{"formula": "tetragonal TlNbO3", "sg": "P4mm", "xc": "r2SCAN+rVV10", "density [g/cm³]": 7.52, "energy above competing phases [meV/atom]": 45, "cohesive energy [eV/atom]": 5.83}
{"formula": "hexagonal PtBe4Al", "sg": "P63mc", "xc": "DFT-r2SCAN", "volume [Å³ per atom]": 10}